Computed values

Formula; Symmetry; Method; Average DOS within approximately ±0.2 eV of the Fermi level [states/eV per atom]
cubic MgZr₃C; Pm3̄m, No. 221; WC; 0.555